DFT results

compound	symmetry	system	theory	remark	result
GaAl3B2As6	Cm	-1% biaxial strain in the (001) plane	revPBE	-	hole conductivity effective mass (directional harmonic mean) 0.225 m_e
CsRbSCl6	P4/nmm	-	PET-MAD-S 1.6 (machine-learned potential)	-	compression modulus 13 GPa
InAlSeTe2	R3m	-	rVV10	-	D(E) averaged from about 0.2 eV below to about 0.2 eV above E_F 0.339 states/eV per atom
IrCoSi2	P4/mmm	-	GGA-PBEsol	-	atomic volume 11.8 Å3/atom
Pb2HgH6	I4/mmm	-	GGA-PBEsol	-	D(E) averaged from about 0.2 eV below to about 0.2 eV above E_F 0.172 states/eV per atom
WPI	-	2D form, on the lattice of WPBr	GGA-PBE	doubtful: the gap is so narrow that the bands may be crossed or inverted	calculated E_gap 0.03 eV
HfZr3O8	I-42m	+0.75% biaxial strain in the (110) plane	r2SCAN meta-GGA	doubtful	hole conductivity effective mass (directional harmonic mean) 1.266 m_e
CdZn3Te4	P3m1	-2.4% biaxial strain in the (0001) plane	GGA-PBEsol	without LO-TO splitting	ω_max(Γ) 200 cm⁻¹